First-principles data

tetragonal Ge2 Mg1 Tm2 (space group P4/mbm) | DFT (r2SCAN) | incompressibility: 83 GPa
hexagonal Cs1 F6 Ga3 O6 Se2 (space group P6₃mc) | r²SCAN+rVV10 | incompressibility: 45 GPa
orthorhombic Al4 Sr3 Zn1 (space group Pmmn) | DFT (r2SCAN) | incompressibility: 38 GPa
orthorhombic Al1 Mn1 O5 Sm1 (space group Pbam) | r²SCAN+U | incompressibility: 196 GPa